r2SCAN predicts that a Pb atom occupying a Zr lattice site in Zr₃N₂ [R3̄c] (16.7% Pb) has a density of states within about 0.4 eV of the Fermi energy of 0.337 states/eV per atom.

r2SCAN predicts that NiV₂TiSi₂ [R3̄m] has an enthalpy of formation of -0.07 eV/atom.

PBEsol gives the (100) facet of Zn₂Ni₄La [I4/mmm] (9.3 Å film) a surface energy of 1.71 J m-2.

LDA gives a Fe atom occupying a Zn lattice site in wurtzite ZnSe (25% Fe) a total spin moment per cell of 3.918 μB and a maximum spin magnetic moment on a single atom of 3.386 μB.

r2SCAN gives the (010) facet of Ga₂InP₂Sb [Cm] (6.2 Å film) a surface energy of 0.70 J m-2.

r2SCAN+SOC predicts that a Sb atom occupying a Cd lattice site in ZnCd₂O₃ [Imm2] (1 in 10) has a computed widest gap in the density of states around EF of 0.909 eV and a computed electronic gap between occupied and empty levels of 0.000 eV.

r2SCAN predicts that the (001) facet of Pd₂Ta [I4/mmm] (16.7 Å film) has a density of states within about 0.2 eV of the Fermi energy of 0.549 states/eV per atom.

HISS gives a neutral vacancy on the O sublattice (site 7 of 8) in Sc₂GeO₅ [C2/c] (48-atom cell) a computed widest gap in the density of states around EF of 4.428 eV and a computed electronic gap between occupied and empty levels of 2.680 eV.

r2SCAN gives the (001) facet of Ti₆CO₂ [Pnnm] (4.4 Å film) a WF of 3.31 eV.

PBEsol predicts that a neutral vacancy on the Zr sublattice in CuRh₂Zr [P4/mmm] (32-atom cell, from the pure elements) has an E_form of 5.38 eV.

SevenNet-0 (machine-learned potential) gives PtPd₈Te₆ [P1] (far pair) an energy change ΔE on forming the pair from isolated defects of -0.190 eV.

PBEsol+DMFT predicts that the (001) facet of sanguite (CuKCl₃) [P2₁/c] (8.6 Å film) (remark: not the ground state) has a largest long-lived d-shell local moment in the paramagnetic state of 0.043 μB and a largest instantaneous d-shell magnetic moment of 0.468 μB.

PBEsol predicts that Sc₂SbSe [R3̄m] has a density of states within about 0.2 eV of the Fermi energy of 0.480 states/eV per atom, an avg. Fermi velocity vF of 4.854 10⁵ m/s, a Voigt–Reuss–Hill shear modulus of 46.14 GPa, an E_Hill of 116.0 GPa, a C11 of 133.6 GPa and a C12 of 39.32 GPa.

r2SCAN predicts that an As atom occupying a N lattice site in ε-Co₃N (1 in 6) has a ΔE_sub of 1.51 eV.

PBEsol predicts that Pb3CdSn2S6 [P-1] has a lattice parameter a of 4.099 Å, a lattice parameter b of 8.193 Å and a lattice constant c of 9.136 Å.

PBEsol predicts that Al₃AgCo₂ [P4/mmm] has an enthalpy of formation of -0.44 eV/atom.

vdW-DF-cx gives a neutral Pt vacancy (next to 4 Al and 8 Pt) in MgPt6Al [P4/mmm] (32-atom cell, from the pure elements) (remark: doubtful: it includes the strain energy of another functional's geometry) an E_form of 1.71 eV.

BLYP gives Ba2Al3 [P-1] a density of states within about 0.4 eV of the Fermi energy of 0.615 states/eV per atom.

HSE06 predicts that La6Ir2CoAu [R3] has a density of states within about 0.4 eV of the Fermi energy of 0.634 states/eV per atom.

HSE06 predicts that the (010) surface of Nb2C [Pnma] (4.6 Å film) has a density of states within about 0.2 eV of the Fermi energy of 0.291 states/eV per atom.

r2SCAN gives the (100) facet of Ag₈Ge [I4/mmm] (4.3 Å film) a surface energy of 1.06 J m-2.

HSE06 predicts that the (10-10) surface of Ca3N2 [R-3c] (3.5 Å film) has a computed min. direct gap of 1.036 eV. When bulk Ca3N2 (α, anti-bixbyite, Ia-3) is measured, the band gap is 1.55 eV.

PET-OMat-S (machine-learned potential) predicts that an Ag atom occupying a Sn lattice site in Sn₂CaBr₆ [C2/m] (1 in 6) (remark: doubtful: it includes the strain energy of another functional's geometry) has a ΔE_sub of 1.53 eV.

r2SCAN predicts that the (101̄0) facet of Pt₃HfMg₂ [P3̄m1] (3.9 Å film) (remark: doubtful) has a WF of 3.66 eV.